Compound & Space group & Case & Functional & Remark & Result \\
\hline
CdS & P6$_3$mc, no. 186 & wurtzite-type crystal structure & PBEsol & - & length of lattice vector a 4.124 Å; unit-cell parameter c 6.712 Å \\
layered hexagonal (held flat) AlN with Sr on 4.17% of the cation sites and Ge on 4.17% of the cation sites & - & stress-free, one quasi-random Al44Sr2Ge2N48 cell & LDA & not checked against measurements & unit-cell dimension a 3.313 Å; c lattice parameter 4.186 Å \\
8-formula-unit perovskite BaZrO$_3$ cell containing 1 Ga and 1 Nb in place of Zr atoms & - & most stable configuration found, fully relaxed, C2/m symmetry, pseudocubic a ≤ b ≤ c & PBEsol & not checked against measurements & length of lattice vector a 4.136 Å; cell length b 4.136 Å; unit cell parameter c 4.156 Å; volume per formula unit 71.09 Å^3; avg. ∠M–X–M (X = anion linking MX₆ octahedra) 173.8 deg; maximum angular distortion of the unit cell from 90° 0.1 deg \\
zinc-doped BeO, hexagonal BN-like polymorph with planarity enforced, 50% cation-site doping & - & fully relaxed Be$_{24}$Zn$_{24}$O$_{48}$ supercell, one special quasi-random structure & PBEsol & not checked against measurements & unit-cell dimension a 3.033 Å; c lattice parameter 4.795 Å \\
(Bi, Sc) co-substituted perovskite CaTiO$_3$ (2 Bi on Ca sites and 2 Sc on Ti sites per 8 formula units) & - & single quasirandom supercell with P1 symmetry at zero stress, pseudocubic axes a, b, c from shortest to longest & PBEsol & not checked against measurements & length of lattice vector a 3.866 Å; cell length b 3.870 Å; unit cell parameter c 3.874 Å; volume per formula unit 57.93 Å^3 \\
h-BN-like Zn$_{0.67}$Mg$_{0.33}$O with 4.17% Ga and 2.08% compensating vacancies on the cation sublattice, constrained to be planar & - & fully relaxed Zn$_{29}$Mg$_{16}$Ga$_2$O$_{48}$ supercell, one special quasi-random structure & PBEsol & not checked against measurements & unit-cell dimension a 3.443 Å; c lattice parameter 4.348 Å \\
rs-GaN with 8.33 cation% Be and 8.33 cation% Si & - & fully relaxed Ga$_{40}$Be$_4$Si$_4$N$_{48}$ supercell, one special quasi-random structure & PBEsol & not checked against measurements & unit-cell dimension a 4.189 Å \\
BaTiO$_3$ in the perovskite structure with 1 H_i and 1 Ti-site Al per 8 f.u. & - & most stable configuration found, fully relaxed, P1 symmetry, pseudocubic a ≤ b ≤ c & PBEsol & not checked against measurements & length of lattice vector a 3.940 Å; cell length b 4.003 Å; unit cell parameter c 4.016 Å; volume per formula unit 63.35 Å^3; avg. ∠M–X–M (X = anion linking MX₆ octahedra) 173.6 deg; maximum angular distortion of the unit cell from 90° 0.3 deg \\
perovskite SrZrO$_3$ with 2 In substituting for Zr and 1 O vacancy per 8 formula units & - & unstressed, most stable arrangement identified, Pm space group, pseudo-cubic notation with a ≤ b ≤ c & LDA & not checked against measurements & length of lattice vector a 4.052 Å; cell length b 4.057 Å; unit cell parameter c 4.066 Å; volume per formula unit 66.84 Å^3; avg. ∠M–X–M (X = anion linking MX₆ octahedra) 153.5 deg; maximum angular distortion of the unit cell from 90° 0.6 deg \\
CaTiO$_3$ perovskite, 2 Ca replaced by K and 2 Ti replaced by Ta, 8 formula units & - & monoclinic Cc, single special quasirandom structure at zero stress, pseudocubic axes a ≤ b ≤ c & PBEsol & not checked against measurements & length of lattice vector a 3.854 Å; cell length b 3.854 Å; unit cell parameter c 3.885 Å; volume per formula unit 57.71 Å^3 \\
(La, Sc) co-substituted perovskite BaTiO$_3$ (4 La on Ba sites and 4 Sc on Ti sites per 8 formula units) & - & monoclinic Cc, single special quasirandom structure at zero stress, pseudocubic axes a ≤ b ≤ c & PBEsol & not checked against measurements & length of lattice vector a 3.999 Å; cell length b 3.999 Å; unit cell parameter c 4.023 Å; volume per formula unit 64.33 Å^3; avg. ∠M–X–M (X = anion linking MX₆ octahedra) 162.1 deg; maximum angular distortion of the unit cell from 90° 0.3 deg \\
polar orthorhombic (Pca21) Hf0.75Zr0.25O2 with Si on 6.25% of the cation sites & - & stress-free, one quasi-random Hf23Zr7Si2O64 cell & r2SCAN & not checked against measurements & unit-cell dimension a 5.309 Å; b-axis length 5.006 Å; c lattice parameter 5.043 Å \\
zb-AlN:Sr,Zr with Sr on 12.5% and Zr on 12.5% of cation sites & - & fully relaxed Al$_{36}$Sr$_6$Zr$_6$N$_{48}$ supercell, one special quasi-random structure & r2SCAN+rVV10 & not checked against measurements & unit-cell dimension a 4.581 Å \\
(Y, F) co-substituted perovskite BaZrO$_3$ (1 Y on Zr sites and 1 F on O sites per 8 formula units) & - & minimum-energy configuration among those sampled, fully optimized, Cm symmetry, a ≤ b ≤ c in pseudocubic notation & r2SCAN+rVV10 & not checked against measurements & length of lattice vector a 4.212 Å; cell length b 4.214 Å; unit cell parameter c 4.214 Å; volume per formula unit 74.81 Å^3; avg. ∠M–X–M (X = anion linking MX₆ octahedra) 170.3 deg; maximum angular distortion of the unit cell from 90° 0.1 deg \\
rs-GaN with 4.17 cation% Li and 8.33 cation% Ti & - & fully relaxed Ga$_{42}$Ti$_4$Li$_2$N$_{48}$ supercell, one special quasi-random structure & PBEsol & not checked against measurements & unit-cell dimension a 4.226 Å \\
cubic (B1) Zn$_{0.67}$Mg$_{0.33}$O with 4.17% Li on the cation sublattice and 2.08% compensating vacancies on the O sublattice & - & fully relaxed Zn$_{30}$Mg$_{16}$Li$_2$O$_{47}$ supercell, one special quasi-random structure & LDA & not checked against measurements & unit-cell dimension a 4.190 Å \\
layered hexagonal (held flat) AlN with Mg on 16.7% of the cation sites and Hf on 16.7% of the cation sites & - & clamped to the wurtzite phase's (0001) plane at -2% biaxial strain, one quasi-random Al32Mg8Hf8N48 cell & r2SCAN & not checked against measurements & unit-cell dimension a 3.175 Å; c lattice parameter 4.656 Å \\
rocksalt MgO with 2 Zr_Mg and 2 V_Mg per 16 f.u. & - & most stable configuration found, fully relaxed, C2/m symmetry, pseudocubic a ≤ b ≤ c & PBEsol & not checked against measurements & length of lattice vector a 4.173 Å; cell length b 4.305 Å; unit cell parameter c 4.305 Å; volume per formula unit 19.33 Å^3; maximum angular distortion of the unit cell from 90° 0.4 deg \\
GaN:Zn,Ge (12.5 and 12.5 cat%, respectively), layered hexagonal structure with the layers fixed flat & - & fully relaxed Ga$_{36}$Zn$_6$Ge$_6$N$_{48}$ supercell, one special quasi-random structure & PBEsol & not checked against measurements & unit-cell dimension a 3.310 Å; c lattice parameter 4.719 Å \\
GaN:Mg,Hf (8.33 and 8.33 cat%, respectively), layered hexagonal structure with the layers fixed flat & - & pinned to the wurtzite polymorph's (0001) surface mesh, biaxial in-plane strain of -2%, cation disorder from a single Ga$_{40}$Mg$_4$Hf$_4$N$_{48}$ SQS & r2SCAN+rVV10 & not checked against measurements & unit-cell dimension a 3.164 Å; c lattice parameter 5.191 Å \\
lithium-doped Hf$_{0.5}$Zr$_{0.5}$O$_2$ in the polar Pca2_1 phase, Li on 6.25% of cation sites with compensating V_O on 4.69% of O sites & - & fully relaxed Hf$_{15}$Zr$_{15}$Li$_2$O$_{61}$ supercell, one special quasi-random structure & r2SCAN+rVV10 & not checked against measurements; the polar phase is strongly distorted & unit-cell dimension a 5.202 Å; b-axis length 5.051 Å; c lattice parameter 5.092 Å \\
Sc-doped wurtzite Zn$_{0.67}$Mg$_{0.33}$O with Sc on 12.5% of cation sites and charge-compensating vacancies on 6.25% of cation sites & - & fully relaxed Zn$_{23}$Mg$_{16}$Sc$_6$O$_{48}$ supercell, one special quasi-random structure & r2SCAN & not checked against measurements & unit-cell dimension a 3.330 Å; c lattice parameter 5.009 Å \\
rutile TiO$_2$ with 1 Ti replaced by Ga and 1 by V in a supercell of 16 formula units & - & space group Cm, lowest-energy configuration sampled, fully relaxed at zero pressure, a ≤ b in the parent rutile frame & PBEsol & not checked against measurements & length of lattice vector a 4.594 Å; cell length b 4.594 Å; unit cell parameter c 2.937 Å; volume per formula unit 30.99 Å^3; maximum angular distortion of the unit cell from 90° 0.3 deg \\
rock salt Al0.67Sc0.33N with C on 2.08% of the anion sites and O on 2.08% of the anion sites & - & stress-free, one quasi-random Al32Sc16CN46O cell & r2SCAN+rVV10 & not checked against measurements & unit-cell dimension a 4.216 Å \\
layered hexagonal (held flat) AlN with Mg on 25% of the cation sites and W on 8.33% of the cation sites & - & stress-free, one quasi-random Al32Mg12W4N48 cell & LDA & not checked against measurements & unit-cell dimension a 3.376 Å; c lattice parameter 4.166 Å \\
zinc blende AlN with Be on 25% of the cation sites and Si on 25% of the cation sites & - & stress-free, one quasi-random Al24Be12Si12N48 cell & PBEsol & not checked against measurements & unit-cell dimension a 4.230 Å \\
rutile TiO$_2$ with 1 Ti replaced by Be and 1 by W in a supercell of 16 formula units & - & lowest-energy arrangement identified, zero stress, space group P1, ideal rutile cell setting with a ≤ b & r2SCAN+rVV10 & not checked against measurements; the rutile cell is partly reconstructed; the rutile cell can't hold a distortion that may lower it & length of lattice vector a 4.583 Å; cell length b 4.634 Å; unit cell parameter c 2.944 Å; volume per formula unit 31.26 Å^3; maximum angular distortion of the unit cell from 90° 0.2 deg \\
rock salt ZnO with S on 4.17% of the anion sites & - & Zn$_{48}$O$_{46}$S$_2$ supercell, zero stress & LDA & not checked against measurements & unit-cell dimension a 4.250 Å \\
Mg,W-codoped polar orthorhombic HfO$_2$ (Pca2₁) with 6.25% Mg and 6.25% W on the cation sites & - & fully relaxed Hf$_{28}$Mg$_2$W$_2$O$_{64}$ supercell, one special quasi-random structure & HSE06 & not checked against measurements & unit-cell dimension a 5.244 Å; b-axis length 5.012 Å; c lattice parameter 5.050 Å \\
layered hexagonal (held flat) GaN with Mg on 8.33% of the cation sites and Si on 8.33% of the cation sites & - & clamped to the wurtzite phase's (0001) plane at 0% biaxial strain, one quasi-random Ga40Mg4Si4N48 cell & r2SCAN & not checked against measurements & unit-cell dimension a 3.176 Å; c lattice parameter 5.017 Å \\
AlN:Be,Sn (8.33 and 8.33 cat%, respectively), layered hexagonal structure with the layers fixed flat & - & fully relaxed Al$_{40}$Be$_4$Sn$_4$N$_{48}$ supercell, one special quasi-random structure & LDA & not checked against measurements & unit-cell dimension a 3.271 Å; c lattice parameter 4.237 Å \\
rs-GaN with 8.33 cation% Be and 8.33 cation% Sn & - & fully relaxed Ga$_{40}$Be$_4$Sn$_4$N$_{48}$ supercell, one special quasi-random structure & LDA & not checked against measurements & unit-cell dimension a 4.221 Å \\